DFT results

We ran MS-B86bl on Cu2In (space group C2/c, No. 15) (+2.4% equibiaxial strain in (010), other strain components zero) and found that its density of states N(E) averaged over approximately EF ± 0.2 eV is 0.286 states/eV per atom.

We ran PBEsol on Nb3Ti2Mo4 (space group P-3m1, No. 164) (at the lattice parameters of Nb3W2Mo4) (remark: doubtful) and found that its density of states N(E) averaged over approximately EF ± 0.2 eV is 1.042 states/eV per atom.

We ran r2SCAN on SrMgCu2Ag2 (space group P-3m1, No. 164) and found that its density of states N(E) averaged over approximately EF ± 0.2 eV is 0.388 states/eV per atom.

We ran r2SCAN on Sr6AsN (space group C2/m, No. 12) (-1% uniaxial strain parallel to [100]) and found that its density of states N(E) averaged over approximately EF ± 0.2 eV is 0.756 states/eV per atom, its total energy per atom referenced to zero strain is 0.502 meV atom⁻¹ and its axial stress under uniaxial loading (tensile positive) is -0.323 GPa.

We ran optB88-vdW on SrPt4Ag (space group F-43m, No. 216) and found that its density of states N(E) averaged over approximately EF ± 0.2 eV is 0.618 states/eV per atom.

We ran LDA on CoMn3Ni4 (space group P4/mmm, No. 123) (+2.4% [110] uniaxial strain, lateral dimensions fixed) (remark: not the ground state) and found that its density of states N(E) averaged over approximately EF ± 0.2 eV is 1.513 states/eV per atom, its spin polarisation near the Fermi level is 4.77 % and its maximum atom-resolved spin moment is 1.679 μB.

When SrCaZnGa (space group F-43m, No. 216) is calculated with OFR2, the density of states N(E) averaged over approximately EF ± 0.2 eV is 0.615 states/eV per atom.

When Hf2Ti2CN3 (space group Pmm2, No. 25) is calculated with HSE06, the density of states N(E) averaged over approximately EF ± 0.2 eV is 0.293 states/eV per atom.

We ran SCAN on GeSi3 (space group R-3) (-0.5% uniaxial strain along [0001]) and found that its density of states N(E) averaged over approximately EF ± 0.2 eV is 0.071 states/eV per atom.

When VS (space group P-6m2, No. 187) is calculated with HSE06, the density of states N(E) averaged over approximately EF ± 0.2 eV is 0.589 states/eV per atom and the avg. Fermi velocity vF is 4.384 10⁵ m/s.

We ran AM05 on CaGa3Al (space group I4mm, No. 107) and found that its density of states N(E) averaged over approximately EF ± 0.2 eV is 0.190 states/eV per atom.

When Be (space group P63/mmc, No. 194) is calculated with MN12-SX, the density of states N(E) averaged over approximately EF ± 0.2 eV is 0.053 states/eV per atom.

When In2GeO (space group R-3m, No. 166) is calculated with HSE06 (remark: doubtful), the density of states N(E) averaged over approximately EF ± 0.2 eV is 0.206 states/eV per atom.

When SrPdCd4 (space group F-43m, No. 216) is calculated with PBEsol, the density of states N(E) averaged over approximately EF ± 0.2 eV is 0.096 states/eV per atom.

We ran LDA on Ni2InSn (space group P63/mmc, No. 194) and found that its density of states N(E) averaged over approximately EF ± 0.2 eV is 0.336 states/eV per atom.

When ZrTi2CuO (space group I4/mcm, No. 140) is calculated with LDA, the density of states N(E) averaged over approximately EF ± 0.2 eV is 0.892 states/eV per atom.

We ran r2SCAN on Cu3In4 (space group R-3m) and found that its density of states N(E) averaged over approximately EF ± 0.2 eV is 0.304 states/eV per atom.

We ran PBEsol on Pt2B (space group P63/mmc, No. 194) ((0001) in-plane biaxial strain of +1.5%) and found that its density of states N(E) averaged over approximately EF ± 0.2 eV is 0.575 states/eV per atom, its total energy per atom referenced to zero strain is 6.296 meV atom⁻¹ and its average in-plane stress (tensile positive) is 5.038 GPa.

We ran r2SCAN on ScV2N2 (space group Immm, No. 71) and found that its density of states N(E) averaged over approximately EF ± 0.2 eV is 0.467 states/eV per atom, its Drude plasma energy ħω_p averaged over directions is 4.026 eV and its (ρλ)_avg over directions is 12.99 10⁻¹⁶ Ω m².

When Ti2MoRu (space group Fm-3m) is calculated with PBEsol, the density of states N(E) averaged over approximately EF ± 0.2 eV is 0.932 states/eV per atom, the avg. Fermi velocity vF is 4.882 10⁵ m/s, the isotropic shear modulus μ (Hill approximation) is 74.08 GPa, the E_VRH is 198.9 GPa, the elastic stiffness constant C11 is 350.2 GPa and the elastic stiffness constant C12 is 140.6 GPa.

When TiMoNi (space group I4mm, No. 107) is calculated with PBEsol, the density of states N(E) averaged over approximately EF ± 0.2 eV is 0.937 states/eV per atom, the avg. Fermi velocity vF is 2.750 10⁵ m/s, the isotropic shear modulus μ (Hill approximation) is 41.29 GPa, the E_VRH is 116.1 GPa, the elastic stiffness constant C11 is 312.9 GPa and the elastic stiffness constant C12 is 136.6 GPa.

When Pb2ZnSnSe4 (space group P2/m, No. 10) is calculated with HISS, the density of states N(E) averaged over approximately EF ± 0.2 eV is 0.021 states/eV per atom.

We ran MS-B86bl on TaPt (space group P4/nmm, No. 129) ((100) in-plane biaxial strain of -1.5%) and found that its density of states N(E) averaged over approximately EF ± 0.2 eV is 0.467 states/eV per atom, its avg. Fermi velocity vF is 5.583 10⁵ m/s, its total energy per atom referenced to zero strain is 6.018 meV atom⁻¹ and its average in-plane stress (tensile positive) is -3.660 GPa.

We ran r2SCAN on ZrTi3Si4 (space group Cm) (-1% uniaxial strain along [100]) and found that its density of states N(E) averaged over approximately EF ± 0.2 eV is 0.367 states/eV per atom, its total energy per atom referenced to zero strain is 0.852 meV atom⁻¹ and its axial stress under uniaxial loading (tensile positive) is -1.709 GPa.

We ran PBEsol on CuCdAs (space group P63mc, No. 186) and found that its density of states N(E) averaged over approximately EF ± 0.2 eV is 0.160 states/eV per atom.

When Nb3VC2N2 (space group R-3m) is calculated with MS-B86bl, the density of states N(E) averaged over approximately EF ± 0.2 eV is 0.536 states/eV per atom.

We ran revTPSS on ordered AlP0.5As0.5 (space group R-3m, No. 166) and found that its density of states N(E) averaged over approximately EF ± 0.2 eV is 0.298 states/eV per atom.

We ran optB86b-vdW on MnBi2 (space group Pnnm, No. 58) (remark: not the ground state) and found that its density of states N(E) averaged over approximately EF ± 0.2 eV is 0.903 states/eV per atom, its spin polarisation near the Fermi level is -43.75 % and its maximum atom-resolved spin moment is 2.853 μB.

When TiZrB2 (space group Amm2) is calculated with PBEsol, the density of states N(E) averaged over approximately EF ± 0.2 eV is 0.716 states/eV per atom, the avg. Fermi velocity vF is 3.117 10⁵ m/s, the Drude plasma energy ħω_p averaged over directions is 4.528 eV and the (ρλ)_avg over directions is 9.461 10⁻¹⁶ Ω m².

When 1T-CrTe2 is calculated with HSE06, the density of states N(E) averaged over approximately EF ± 0.2 eV is 0.367 states/eV per atom, the spin polarisation near the Fermi level is 14.35 % and the maximum atom-resolved spin moment is 3.329 μB.

When YPd2AlGa2 (space group P-3m1, No. 164) is calculated with LDA, the density of states N(E) averaged over approximately EF ± 0.2 eV is 0.492 states/eV per atom.

When AuMgCuZn (space group F-43m, No. 216) is calculated with WC, the density of states N(E) averaged over approximately EF ± 0.2 eV is 0.260 states/eV per atom and the avg. Fermi velocity vF is 12.66 10⁵ m/s.